Computed values

Task: estimate the MS-B86bl result for PdNiGe in P4/nmm.
Answer: mean density of states in a window of roughly ±0.4 eV centred on E_F 0.221 states/eV per atom

Task: estimate the r²SCAN+D3(BJ) result for Ga-site In (site 3 of 7) in ordered Ga₀.₈₇₅Al₀.₁₂₅Te₀.₂₅Se₀.₇₅ in P3m1 (substitution level 1/28).
Answer: substitution energy 0.10 eV

Task: estimate the TM result for a neutral Mo-on-W antisite (next to 6 Se) in ordered W₀.₇₅Mo₀.₂₅Se₁.₅Te₀.₅ in Imm2 (24-atom cell, μ_i = μ_i(pure element)) (remark: doubtful: it includes the strain energy of another functional's geometry).
Answer: E_f -0.41 eV

Q: What does r²SCAN give for Si-site Au in akimotoite (MgSiO₃) (substitution level 1/8) (remark: doubtful: two programs disagree under PBEsol)?
A: The substitution energy is 10.57 eV.